Simulation summary

When monoclinic Ru4Co2CuNiAl4 [C2/m, #12] is calculated with DFT (PBE), the magnetization M is 0.19 μ_B/atom.
We ran MACE-MPA-0 (machine-learned potential) on a neutral interstitial C atom (C(i)) in cubic CuAlCr4S8 [F-43m, #216] (28-site supercell, all Δμ = 0 relative to the elemental phases) and found that its E_f is 3.34 eV.
We ran vdW-DF-cx on the (001) surface plane of orthorhombic PtCo2Si6 [Immm, #71] (d_slab = 11.5 Å) and found that its E_vac − EF is 4.80 eV.
When N substituting for S (NS) (next to 3 Hf) in trigonal HfSnS2Se2 [P3m1, #156] (substituted fraction x = 1/8) is calculated with r2SCAN+D3(BJ), the unit cell dimension a is 3.671 Å, the unit-cell parameter c is 12.32 Å, the doped-site bond distance d_avg, averaged over the 3 nearest neighbours is 2.060 Å and the atomic volume change ΔΩ/Ω0 is -1.881 %.
When the (11-20) surface plane of trigonal Sr2CaF6 [P-3m1, #164] (d_slab = 7.9 Å) is calculated with DFT-LDA, the average nearest-neighbor distance is 2.312 Å, the height difference between the highest and lowest nuclei in the film is 5.992 Å and the minimum nearest-neighbour distance is 2.206 Å.
We ran MACE-MPA-0 (machine-learned potential) on the (110) surface plane of tetragonal Hf2Pd [I4/mmm, #139] (d_slab = 9.2 Å) and found that its specific surface energy is 1.64 J m⁻².
When the (110) surface of RuNiSi2 [P4/mmm] (6.2 Å film) is calculated with DFT (PBEsol), the E_vac − EF is 4.80 eV.
We ran DFT (PBE) on the (11-20) surface plane of rhombohedral CaGa2As2 [R-3m, #166] (d_slab = 4.0 Å) and found that its ionisation energy is 4.07 eV.